Computed values

Si, defect pair of interstitial carbon and a substitutional arsenic atom, charge 0, spin 1/2, about Cs symmetry, nucleus: Si with 1 C at 1.85 Å and 3 Si at 2.35 to 2.44 Å, 1.85 Å from the atom with the most spin by PBEsol on HSE06 geometries (remark: sensitive to the k-mesh; the isotropic part lacks core polarization) -> isotropic hyperfine interaction with the ²⁹Si nucleus 15.4 MHz, anisotropic ²⁹Si hyperfine constant b (A∥ = a + 2b) 0.20 MHz